the C_Co defect at a site 1.9 Å under the (0001) surface of ferromagnetically ordered Co (C relaxes off the site) was studied in RPBE on rescaled rev-vdW-DF2 geometries (remark: the same calculation in rev-vdW-DF2 missed its lab check on pure metals), where its substitutional formation energy (C from CH4(g) − 2 H2(g), Co to ferromagnetic solid Co) equals 3.84 eV and its segregation energy E_seg with respect to the same type of site at a depth of 4.0 Å (negative if this site is favoured) equals 0.06 eV. Within rev-vdW-DF2//r²SCAN+rVV10, the reaction O-H* + Zr(NEtMe)4 → O-Zr(NEtMe)3* + HNEtMe (first ligand exchange) on hydroxylated monoclinic ZrO2(001) with 7.5 bridging OH/nm² (1.07 nm² cell) (remark: not checked against measurements) is found to have a reactant adsorption energy (negative if bound) of -1.83 eV, an energy of reaction between isolated reactants and isolated products of -1.26 eV, a ΔE_rxn from the separated reactants to the separated products, at the most favourable site found of -2.34 eV, an energy of reaction from isolated reactants to adsorbed products, before any product desorbs of -2.11 eV and a ΔE_des of the gaseous product of 0.85 eV. Within a collision-limit estimate on r²SCAN-D4//PBE0-D3(BJ), the gas-phase reaction Ge(vinyl)4 → Ge(vinyl)3 + vinyl (remark: not checked against measurements) is found to have a log10 of the upper-bound first-order rate constant (s⁻¹) in the high-pressure limit at 200 °C of -15.5, a log10 of the upper-bound first-order rate constant (s⁻¹) in the high-pressure limit at 300 °C of -9.4 and a log10 of the upper-bound first-order rate constant (s⁻¹) in the high-pressure limit at 400 °C of -5.1. Within ωB97X-D3(BJ), gaseous GeCl2(NH2)2⁻ (doublet, anion of: diaminodichlorogermane) is found to have a net Hirshfeld charge on the Ge atom of 0.24 e, a Hirshfeld charge q(Cl) per atom of -0.42 e, a Hirshfeld charge per amido ligand of -0.21 e, a Hirshfeld spin on Ge of 0.53, a Hirshfeld spin population per Cl atom of 0.13 and a spin population per NH2 ligand (Hirshfeld) of 0.10. CH3C* → CH3* + C* on Ir(211) was studied in rev-vdW-DF2, where its carbon–carbon distance in the transition structure (bond being broken) equals 2.02 angstrom, its magnitude of the imaginary vibrational wavenumber at the saddle point, slab kept rigid equals 462 cm-1, its Q_ads^TS (Bader, net) equals -0.39 e and its ZPVE correction to the forward barrier height equals -0.08 eV. Within r²SCAN + T-matrix and Boltzmann transport, a Ge-on-Al substitution (Ge_Al) in AlN (charge -1, no free-carrier scattering, averaged over directions) (remark: this method missed its lab check on dopants that give free carriers; the defect's scattering is probably a little low) is found to have a lattice thermal conductivity at room temperature for a defect concentration of 1 × 10¹⁷ cm⁻³ of 341 W/m·K, a 300 K lattice thermal conductivity at a defect density of 1E18 cm-3 of 323 W/m·K, a κL at room temperature with 1 × 10¹⁹ defects/cm³ of 246 W/m·K, a lattice heat conductivity for 1 × 10²⁰ defects per cubic centimetre at room temperature of 105 W/m·K and a κ_lat(300 K) at a defect concentration of 1×10²¹ cm⁻³ of 29.9 W/m·K. Within r2SCAN, interstitial N in Ru2Al3 [I4/mmm] (most stable site, N next to 2 Al and 4 Ru) (remark: rough, from a coarse k-mesh) is found to have a trace of the relaxation volume tensor of 6.6 Å³. perovskite BaTiO3 with 3 Zr for Ti in 8 formula units (one quasi-random cell, stress-free, space group Cm, pseudocubic axes a ≤ b ≤ c) was studied in PBEsol (remark: the same calculation in PBEsol on the r2SCAN+rVV10 structure missed its lab check), where its high-frequency dielectric constant along a equals 5.51, its high-frequency relative permittivity ε∞ in the b direction equals 5.36 and its high-frequency dielectric constant along c equals 5.36. Within LAK on r²SCAN geometries, an H atom (neighbours In at 1.92 Å (which has 4 O), In at 2.02 Å (5 O); nearest O at 2.69 and 2.95 Å) at an O vacancy holding one H (charge +1; as H on metal; the missing O was bonded to 3 In and 1 Ga; nearest metals In at 2.1 Å, In at 2.4 Å, In at 2.5 Å, Ga at 3.2 Å and Ga at 3.4 Å) in amorphous In-Ga mixed oxide with a molar In-to-Ga ratio of 3:1 (remark: such values missed their lab check, which had only other elements; a learned potential made the glass; includes a lasting rearrangement of the glass; the sign means little, as η is near 1) is found to have a ²H quadrupole coupling constant C_Q of -0.032 MHz and a quadrupole asymmetry parameter η of 0.89. Within harmonic transition-state theory on RPBE//rev-vdW-DF2, the CHCHCHCHCHCH* fragmentation step giving CHCHCHCH* + C2H2* on an Mo(110) slab is found to have a log10 of the rate constant of the forward reaction in s⁻¹ at 200 °C of 8.0, a log10 of the rate constant of the forward reaction in s⁻¹ at 300 °C of 8.9, a log10 of the rate constant of the forward reaction in s⁻¹ at 400 °C of 9.5 and a base-10 logarithm of the per-site reverse rate constant in s⁻¹ at 300 °C and unit coverages of -1.4. Within transition-state theory on ωB97M-V//r²SCAN+rVV10, tetrakis(dimethylamido)hafnium adsorbed on a full inhibitor layer of 1,3-dimethylimidazol-2-ylidene (bound by IMe + H* → C5H9N2*; 0.7 per nm²) on amorphous SiO2 with 4.1 OH per nm² (1.45 nm² cell, gas at 10 Pa) (remark: not checked against measurements; one patch of a glass that a learned potential made; the slab has a lower form; with estimated vibrations) is found to have a base-10 logarithm of the equilibrium fractional coverage of the intact adsorbate at 250 °C, without reactions of -5.2. Within ωB97M(2)//PBE0-D3(BJ), the gas-phase reaction GaCl2(NHiPr) → GaHCl2 + HN=CMe2 (remark: not checked against measurements) is found to have a ΔH_rxn at 298 K of 119.2 kJ mol⁻¹. An In atom (bonded to 6 O; 3.68 Å from the defect) at an O vacancy holding one H (charge -1; as H on metal; the missing O was bonded to 1 In and 2 Ga; nearest metals Ga at 1.9 Å, In at 2.0 Å, Ga at 2.7 Å, Zn at 3.1 Å and Zn at 3.3 Å) in amorphous In-Ga-Zn-O (In:Ga:Zn = 2:1:1) was studied in r2SCAN (remark: not checked against measurements; a learned potential made the glass; it may ionize in a larger cell; metals trap two of the electrons, and in HSE06 such forms are almost never as stable as charge +1; without the cell's charged background, about 0.2 eV higher per unit of positive charge; with the core hole its sign may differ), where its ΔEB(In 1s, initial state) with respect to the pristine-film In average equals -0.02 eV and its initial-state In 1s core-level binding energy shift relative to the same atom in the defect-free structure equals 0.02 eV. O-site H (H_O) in a low-density amorphous InGaZnO4 model (5.24 g/cm³) (mean over 6 sites with 2 Ga + 1 Zn around the site) was studied in HSE06 (remark: a learned potential made the glass; not checked against measurements; leaves out levels buried in the valence band; some of its traps are shallow in r2SCAN, and may ionise in a larger cell), where its position of the filled Kohn-Sham defect state relative to the CBM, q = -1 equals -1.07 eV. polar orthorhombic (Pca21) Hf0.5Zr0.5O2 with N on 3.12% of the anion sites and compensating vacancies on 1.56% of the O sites (stress-free, one quasi-random Hf16Zr16O61N2 cell) was studied in r2SCAN (remark: not checked against measurements), where its Hill bulk modulus, BH equals 217 GPa and its GH equals 108 GPa. A Rh-on-Sn substitution (Rh_Sn) in rutile SnO2 was studied in DD-RSH-CAM, where its FWHM at room temperature of the luminescence from electron capture by a centre of charge +1 equals 0.59 eV. the gas-phase protolysis MoOF4 + HN(CH3)2 → MoO(N(CH3)2)F3 + HF was studied in transition-state theory with Eckart tunneling on PBE0-D3(BJ)//ωB97X-D3(BJ) (remark: the same calculation in ωB97M-V missed its lab check on rates), where its log10 of the high-pressure-limit rate constant (cm³ molecule⁻¹ s⁻¹) at 100 °C equals -17.7, its log10 of the high-pressure-limit rate constant (cm³ molecule⁻¹ s⁻¹) at 200 °C equals -16.9, its log10 of the high-pressure-limit rate constant (cm³ molecule⁻¹ s⁻¹) at 300 °C equals -16.4 and its log10 of the high-pressure-limit rate constant (cm³ molecule⁻¹ s⁻¹) at 400 °C equals -16.1. Within PBEsol on r²SCAN geometries, Mg on W's site in amorphous W2C (mean over sites) (remark: not checked against measurements; a learned potential made the glass; only 2 sites gave a value; sites were chosen for an easy hop of the host's atom) is found to have a defect-pair binding energy with a neighbouring V_W (positive: attractive, negative: repulsive) of -0.07 eV. Within r²SCAN with HSE06 band edges, interstitial B in CuAu-ordered GaAlAs2 [P-4m2] (an ordered alloy) (remark: a lower state may be missing) is found to have a zero-phonon line (ZPL) for hole capture at q = -1 of 1.02 eV, a lattice reorganization energy λ (h⁺ capture, initial q = -1) of 0.01 eV and an emission bandwidth at room temperature for hole capture by a center of charge -1 of 0.05 eV. Within CCSD(T)//ωB97X-D3(BJ), the gas-phase dissociative ionization e⁻ + P(iPr)Cl2 → PCl2 + iPr⁺ + 2 e⁻ (remark: not checked against measurements) is found to have a reaction threshold energy from thermochemistry at 0 K of 10.28 eV. An O atom (bonded to 1 In and 2 Zn; 3.44 Å from the defect) at an O vacancy (charge 0; the missing O was bonded to 2 In and 2 Zn; nearest metals In at 1.5 Å, Zn at 1.9 Å, In at 2.6 Å, Zn at 3.0 Å and Zn at 3.0 Å) in amorphous In-Zn mixed oxide with a molar In-to-Zn ratio of 1:2 was studied in r2SCAN (remark: such values missed their lab check; a learned potential made the glass), where its C_Q(¹⁷O) equals 3.50 MHz and its quadrupole asymmetry parameter η equals 0.88. An unsupported 0.76-nm-thick nanosheet with (100) faces, made of Rh [Fm-3m] (4 atomic layers, 300 K, current along [011]) was studied in r2SCAN (remark: not checked against measurements; magnetic here, unlike the bulk, perhaps spuriously; functionals differ widely on its moments), where its Sharvin conductance per unit width with EF shifted by -0.2 eV equals 17.4 G₀/nm, its Sharvin conductance per unit width with EF shifted by -0.1 eV equals 16.4 G₀/nm, its Sharvin conductance per unit width with EF shifted by +0.1 eV equals 18.9 G₀/nm and its Sharvin conductance per unit width with EF shifted by +0.2 eV equals 19.8 G₀/nm. Within PBEsol, the band of the antisymmetric Hf-Cl stretch of Cl bonded to Hf (2 modes per cell) at the reacting site after the step Si-H* + HfCl4 → Si-HfCl3* + HCl on H:Si0.5Ge0.5(100)-2×1 with both atoms of every dimer singly H-terminated (1.2 nm² cell) (remark: one random arrangement of the alloy; the product may have lower forms) is found to have an intensity-weighted average harmonic wavenumber of 392 cm-1. Within r²SCAN+rVV10//rev-vdW-DF2, CoAl(110), Al/Co-terminated: C2H2* → 2 CH* (remark: not checked against measurements; the slab's lower magnetic state isn't used) is found to have a ΔrE for separately adsorbed species of 0.37 eV. lanthanum substituted for hafnium at the head-to-tail 90° domain wall on the (011) plane of Hf0.5Zr0.5O2 (space group Pca2_1) (a twin that exchanges b and c, by the operation (a,c,b), cations ordered in planes that alternate along a, charge -1, defect at (0, 0, 0) of the non-polar parent's cell, one defect per 75 Å² of wall) was studied in PBEsol on r²SCAN+rVV10 geometries (remark: not checked against measurements; the periodic cell distorts the wall's potential step; uncorrected for its images' field, which can attract the wall), where its magnitude of the defect energy difference between the two domains equals 0.000 eV. Within transition-state theory on r²SCAN+rVV10, HfCl4 adsorbed on a full inhibitor layer of (dimethylamino)trimethylsilane (bound by SiMe3(NMe2) + H* → SiC3H9* + C2H7N; 2.7 per nm²) on amorphous MoO3 with an OH density of 4.1 nm⁻², as a model of native Mo oxide (1.46 nm² cell) (remark: not checked against measurements; one patch of a glass that a learned potential made; with estimated vibrations) is found to have an activation energy for molecular desorption from the Arrhenius equation at 250 °C of 1.00 eV, a log10 of the desorption prefactor of the molecularly adsorbed species in s⁻¹ at 250 °C of 17.8, a log10 k_des (k_des in s⁻¹) for desorption of the intact molecule at 150 °C of 5.9, a log10 k_des (k_des in s⁻¹) for desorption of the intact molecule at 250 °C of 8.2 and a log10 k_des (k_des in s⁻¹) for desorption of the intact molecule at 350 °C of 9.7. interstitial H in the Si4O5N2/Si(001) interface region (0.4 Å into the Si from interface 2, bonded to 1 Si at charge +1, bonded to 1 Si at charge -1) was studied in TASK (remark: one site in one model; the same calculation in HSE06 missed its lab check), where its effective U for charge state 0 equals 0.63 eV. Within r²SCAN+rVV10, Mo(CO)6 adsorbed on a full inhibitor layer of benzenethiol (bound by PhSH → C6H5* + S* + ½ H2; 2.0 per nm²) on clean W(110) (1.48 nm² cell) (remark: not checked against measurements) is found to have a molecular ΔE_ads (negative for binding) of -0.61 eV. Within harmonic transition-state theory on r²SCAN+rVV10//rev-vdW-DF2, the reaction of adsorbed Ta(CH3O)5 with adsorbed H to form adsorbed Ta(CH3O)4 and adsorbed CH3OH on the Al-terminated (110) facet of Al3Ta (remark: the same calculation in rev-vdW-DF2 missed its lab check on barriers) is found to have a lg(kf/s⁻¹) at 200 °C, site-normalised, unit coverages of -5.6, a lg(kf/s⁻¹) at 300 °C, site-normalised, unit coverages of -2.3, a lg(kf/s⁻¹) at 400 °C, site-normalised, unit coverages of 0.0 and a base-10 logarithm of the per-site reverse rate constant in s⁻¹ at 300 °C and unit coverages of 5.2. splitting of chemisorbed PH2 into adsorbed PH and a hydrogen adatom on Si-terminated CoSi2(111) was studied in harmonic transition-state theory on r²SCAN+rVV10//rev-vdW-DF2 (remark: the same calculation in rev-vdW-DF2 missed its lab check on barriers; the barrier may be too low, as DFT didn't follow the whole path), where its log10 of the rate constant of the forward reaction in s⁻¹ at 200 °C equals 7.8, its log10 of the rate constant of the forward reaction in s⁻¹ at 300 °C equals 8.8, its log10 of the rate constant of the forward reaction in s⁻¹ at 400 °C equals 9.4 and its base-10 logarithm of the per-site reverse rate constant in s⁻¹ at 300 °C and unit coverages equals 6.5. A P atom (bonded to 1 Si at 2.30 Å and 3 Ga at 2.36 to 2.41 Å; 1.3 Å into the GaP from the interface) in a stack of heteroepitaxial GaP on Si(001) constrained to the substrate's in-plane lattice constant was studied in HSE06 (remark: one small model of the interface), where its IAO-derived net atomic charge q(P) in the ground state equals -0.11 e. the elementary step *PtF6 + *SiI3 → *PtF5 + *SiFI3 on the Si-terminated (011) surface of PtSi (b < a < c setting) was studied in RPBE//rev-vdW-DF2 (remark: this method puts whole depositions too far uphill; a pose with a barely broken bond is lower), where its ΔrE for separately adsorbed species equals -0.83 eV.